Compound; Space group; System; Functional; Remark; γ_surf [J m⁻²]; experiment
ThOS; P4/nmm; (100) slab, 7.9-Å-thick slab; TPSS; doubtful: it includes the strain energy of another functional's geometry; 1.05; -
SnKAs; P6₃mc; (10-10) slab, 3.6-Å-thick slab; r²SCAN; -; 0.44; -
PtPdSi2; P21/m; (001) surface, 18.2 Å film; PBE; -; 1.54; -
hcp Mg; P63/mmc; (0001) surface, 15.4 Å film; PET-OMat-S (machine-learned potential); -; 0.51; Mg (P63/mmc): mean surface energy 0.79 J/m²
Ti3CN2; P-3m1; (10-10) surface, 7.8 Å film; PBEsol; -; 3.37; -
B1 AlN; -; (001) slab, 6.1-Å-thick slab; r2SCAN+rVV10; -; 1.80; -
TiGeSi; Fdd2; (010) slab, 8.6-Å-thick slab; LDA; -; 2.07; -
W; -; (110) slab, 4.5-Å-thick slab; PET-MAD-S 1.6 (machine-learned potential); -; 3.47; W (Im-3m): mean surface energy 2.9 J/m² (crystal-vapor)
galena (PbS); Fm-3m; (001) slab, 15.0-Å-thick slab; r²SCAN; -; 0.25; -
MoW; Cmmm; (010) slab, 9.0-Å-thick slab; r²SCAN; -; 3.32; -
Mo₂N; R-3m; (10-11) slab, 12.3-Å-thick slab; MACE-MPA-0 (machine-learned potential); -; 1.72; -
sphalerite (ZnS); -; (110) slab, 9.5-Å-thick slab; LDA; doubtful: it includes the strain energy of another functional's geometry; 0.66; -
AgAu₂; Immm; (010) slab, 6.1-Å-thick slab; EAM (force field); -; 1.04; -
hexagonal GeSb₂Te₄; -; (10-11) slab, 7.5-Å-thick slab; MACE-MPA-0 (machine-learned potential); -; 0.16; -
TiO₂(B); -; (110) slab, 7.1-Å-thick slab; PBEsol; -; 0.65; TiO2 (rutile, P42/mnm): mean surface energy 2.2 J/m² (calorimetry)
TaWN2; P3m1; (11-20) surface, 4.5 Å film; MACE-MPA-0 (machine-learned potential); -; 1.27; -
rock-salt InN; Fm-3m; (001) surface, 20.9 Å film; SevenNet-l3i5 (machine-learned potential); -; 0.62; -
Nb₂AsP; Pc; (010) slab, 9.6-Å-thick slab; PBE; -; 1.86; -
GeSiO4; I41md; (110) surface, 6.5 Å film; PBE+D3; doubtful: it includes the strain energy of another functional's geometry; 1.14; -
CdHgTe2; R3m; (11-20) surface, 9.4 Å film; rSCAN; doubtful: it includes the strain energy of another functional's geometry; 0.20; -
SnSiO₄; Cmmm; (010) slab, 12.9-Å-thick slab; PBEsol; -; 1.24; -
wurtzite AlSb; -; (11-20) slab, 6.5-Å-thick slab; PBE+D3; doubtful: it includes the strain energy of another functional's geometry; 0.67; -
Ga₃In₂N₂As₃; Imm2; (100) slab, 7.8-Å-thick slab; MACE-MPA-0 (machine-learned potential); -; 0.44; -
zinc-blende CdSe; -; (110) slab, 8.8-Å-thick slab; bond-order (force field); -; 0.75; -
NbTiCN; P4/mmm; (110) slab, 4.3-Å-thick slab; PET-OMat-S (machine-learned potential); -; 1.25; -
VTaC2; R-3m; (11-20) surface, 4.6 Å film; PBE; -; 3.27; -
PbSn₄S₃Te₂; R3m; (11-20) slab, 8.6-Å-thick slab; r²SCAN; doubtful: it includes the strain energy of another functional's geometry; 0.14; -
W₂VTiN₂; Imm2; (100) slab, 8.4-Å-thick slab; PBE; -; 1.91; -
VTiC₂; P4/mmm; (110) slab, 10.5-Å-thick slab; LDA; doubtful: it includes the strain energy of another functional's geometry; 1.87; -
GaTa4Se8; F-43m; (001) surface, 10.3 Å film; r2SCAN+rVV10; doubtful: it includes the strain energy of another functional's geometry; 0.51; -
rhombohedral Bi; -; (10-11) slab, 11.3-Å-thick slab; PBE; -; 0.27; Bi (phase not stated): mean surface energy 0.55 J/m² (523 K)
rock-salt ZnO; -; (001) slab, 19.2-Å-thick slab; PBE; doubtful: it includes the strain energy of another functional's geometry; 0.48; -